According to HISS, O vacancy with added N near the amorphous Hf0.5Zr0.5O2/amorphous SiO2 interface (1.2 Å deep in a-Hf0.5Zr0.5O2, measured from interface 1) (remark: one site in one model; a nearby site is lower; a lower state of another sort isn't counted; a lower structure may be missing; the defect moves or rebonds away from this site; includes a wider rearrangement of the stack; its depth differs with its charge; not checked against measurements) has an energy released on binding a free N atom, with the defect in charge state +2 both before and after of 2.24 eV.
According to HSE06 ΔSCF on r2SCAN+rVV10 geometries, a C atom (in a molecule with no bond to the surface; bonded to 3 H and N; one of 6 alike) of intact adsorbed SiH(NMe2)3 on amorphous SiO2 with 4.1 OH groups/nm² (adsorbed at a surface density of 0.69 × 10¹⁴ per cm²) (remark: not checked against measurements; one small patch, and a learned potential made the glass; the surface is metastable, as it has a lower form) has a ΔBE(C 1s) vs. C bonded to 3 H and N in SiH(NMe2)3(g) of -0.03 eV.
At the rev-vdW-DF2 level, the reaction Mo(C6H6)2* + O* → Mo(cyclo[CCHCHCHCHCH])(C6H6)* + OH* on Mo(321) precovered with 10.8 O per nm² (cell cross-section 1.67 nm^2) (remark: this method missed its lab check on clean surfaces' barriers; the barrier may be too high, as the path starts above the reactants' lowest state; it binds differently on the clean surface; the clean surface's cell may differ in width) shows a change in transition-state energy from the clean surface, with both energies relative to the gas of 5.36 eV.
At the harmonic transition-state theory on rev-vdW-DF2 level, the reaction ScCp2* + H* → Sc(Cp)* + CpH* on Sc/Si-terminated ScSi(010) (axes c < a < b) (remark: this method missed its lab check on barriers; the path's real top is probably higher; only an estimate, as no saddle converged) shows a 200 °C forward rate constant per site at unit coverages, log10(k/s⁻¹) of -13.7, a 300 °C forward rate constant per site at unit coverages, log10(k/s⁻¹) of -9.0, a 400 °C forward rate constant per site at unit coverages, log10(k/s⁻¹) of -5.6 and a log10 of the backward rate constant in site⁻¹ s⁻¹ at 300 °C and unit coverages of 6.8.
At the hybrid DFT (HSE06) level, the complex formed by a substitutional scandium impurity at the zirconium site and a substitutional scandium impurity at the zirconium site in monoclinic ZrO2 (charge -1, spin 1/2, about C1 symmetry, nucleus: O with 2 Zr at 2.02 to 2.05 Å and 1 Sc at 2.15 Å, 2.76 Å from the atom with the most spin) (remark: this charge is never the stable one) shows an isotropic ¹⁷O HFCC of -2.84 MHz, a uniaxial hyperfine constant b of the oxygen-17 nucleus (A∥ = a + 2b) of -3.68 MHz, a CQ(¹⁷O) of 0.70 MHz, a η of 0.40, a spin density integrated over the atom's Voronoi cell of 0.019 electrons and a spin-up minus spin-down s occupation in the atom's PAW sphere of 0.001 electrons.
According to r2SCAN ΔSCF on r2SCAN+rVV10 geometries, a C atom (in C4H10AlO3; bonded to 2 H, C and Al; one of 2 alike) of the adsorbed product of the step O-AlEt2* + O3 → O-AlEt(CH2CH2-OOOH)* (earlier: AlEt3 monomer binds at O-H and loses Et as C2H6) on (0001)-oriented α-Al2O3 with its surface hydroxylated to 15.3 bridging OH per nm² (adsorbed at a surface density of 0.73 × 10¹⁴ per cm²) (remark: its lab check passed, but had no case like this; the product may have lower forms) has a C 1s binding energy (referenced to the vacuum level of the adsorbate-free surface, calibrated to one measured line) of 287.33 eV.
According to r2SCAN on HSE06 geometries, a substitutional platinum impurity at the titanium site in rutile (TiO2) (charge -1, spin 1/2, about D2h symmetry, nucleus: O with 2 Ti at 1.91 to 1.95 Å and 1 Pt at 2.02 Å, 2.02 Å from the atom with the most spin, mean of 4 alike) has a CQ(¹⁷O) of -6.01 MHz and a spin density integrated over the atom's Voronoi cell of 0.005 electrons.
At the HSE06 on r2SCAN geometries level, an O atom (bonded to 3 In and 1 Zn; 2.83 Å from the defect) at an O vacancy (charge +2; the missing O was bonded to 1 In and 3 Zn; nearest metals Zn at 1.9 Å, Zn at 2.1 Å, In at 2.5 Å, Zn at 2.6 Å and Zn at 3.1 Å) in amorphous In-Ga-Zn oxide (In:Ga:Zn = 2:1:3) (remark: such values missed their lab check; a learned potential made the glass) shows a C_Q (e²qQ/h) of ¹⁷O of 1.91 MHz.
At the HSE06 on r2SCAN+rVV10 geometries level, a polar o-phase (Pca21) HfO2 (100) film with 6 layers of metal ions and vacuum on both sides (polar axis along c, each face with 2 extra O in peroxide form per 25 Å² surface cell) (remark: not checked against measurements; the bare film is only metastable) shows an E_ads per O bound as peroxide (vs. bare film + O2, negative if favorable) of 0.554 eV and an IE shift vs. bare film (from bulk Ev, avg. of both faces) of 1.21 eV.
At the LAK on r2SCAN geometries level, an In atom (bonded to 5 O; 3.00 Å from the defect) at an O vacancy with one H 2.3 Å away (charge -1; as H on metal; the missing O was bonded to 1 In and 2 Zn; the metals nearest to the vacant site are Zn at 1.5 Å, Zn at 1.6 Å, In at 1.8 Å, In at 3.0 Å and In at 3.7 Å) in amorphous ternary oxide containing indium and zinc in a mole ratio of 5 to 1 (remark: such values missed their lab check, which had only other elements; a learned potential made the glass; it may ionize in a larger cell; metals trap two of the electrons, and in HSE06 such forms are almost never as stable as charge +1) shows a nuclear quadrupole interaction constant C_Q(¹¹⁵In) of 128 MHz.
According to DFT (r2SCAN), one additional Br atom incorporated in an amorphous MoN matrix (in one cell, at the most stable site, with nearby atoms Mo 2.63, Mo 2.63, Mo 2.72, N 2.98, N 3.00 Å away) (remark: a most stable site has a host atom moved to another place, and a lower one may have been missed; a learned potential made the glass) has a Br Bader charge of -0.53 e, an est. partial vol. of Br of 7.1 Å³ and a maximum host-atom displacement d_max (found for nitrogen) of 3.07 angstrom.
According to r2SCAN+rVV10, Ti(NMe2)4 adsorbed on fluorinated bixbyite In2O3(111), with 3.4 bridging F per nm² (0.56 intact molecules per nm²) (remark: a bond of the surface opens) has a shortest bond from adsorbate N to surface In of 2.29 angstrom, a shortest bond from adsorbate Ti to surface F of 1.98 angstrom, a maximum change in Ti–N bond length upon adsorption of 0.239 angstrom, a maximum change in C–N bond length upon adsorption of 0.043 angstrom and a maximum change in C–H bond length upon adsorption of -0.011 angstrom.
According to RPBE, the hcp Ru (11-21)[1-100] symmetrical tilt grain boundary containing Ag (solute coverage of 1.19 nm⁻²) (remark: the same calculation in r2SCAN missed its lab check) has a minimum segregation energy over all sites, relative to the most stable bulk Ru site (negative if bound) of -0.46 eV.
At the LAK on r2SCAN geometries level, an O atom (bonded to 2 Ga; 3.75 Å from the defect) at an O vacancy (charge 0; the missing O was bonded to 2 Ga and 1 Zn; nearest metals Ga at 1.4 Å, Ga at 1.7 Å, Zn at 2.3 Å, Ga at 3.1 Å and Ga at 3.1 Å) in amorphous ternary oxide containing gallium and zinc in a mole ratio of 2 to 1 (remark: such values missed their lab check; a learned potential made the glass) shows a C_Q (e²qQ/h) of ¹⁷O of -5.32 MHz.
According to DFT (r2SCAN), Ga_Hf defect near the interface between amorphous HfO2 and the amorphous InGa3Zn2O8 beneath it (interface 2, depth 1.5 Å into a-HfO2, 6 oxygen neighbors) (remark: one site in one model; involves a charge at which the stack's own anions bond to each other; the same calculation in HSE06 missed its lab check) has a thermodynamic charge-state transition energy (+1/-1) measured from the valence band top of amorphous InGa3Zn2O8 of 0.36 eV.
At the DFT-PBEsol level, the band of the bend of SiH bonded to Ge and two Si (2 modes per cell) at the reacting site after the step Si2H6(g) → Si2H5* + H* (at the two atoms of one dimer (bare Si and bare Si)) on clean Si0.75Ge0.25(001)(2×1) (supercell cross-section 2.4 nm²) (remark: not checked against measurements; the product may have lower forms) shows a surface-normal component of the infrared intensity per cell of 0.1 km/mol.